We ran r²SCAN on In4AuSr in Cmcm and found that its ρ is 8.03 g/cc, its energy relative to competing phases is 12 meV per atom, its atomization energy per atom is 2.94 eV/atom and its total DOS at the Fermi energy is 0.27 per eV per atom. When the CaMg2Bi2 (0001)/ZnTe (111)A interface, fit 3 is calculated with r2SCAN+rVV10 with HSE06 band edges, the valence band discontinuity ΔEv (positive if higher in CaMg2Bi2) is 1.08 eV and the conduction band discontinuity ΔEc (positive if higher in CaMg2Bi2) is -0.389 eV.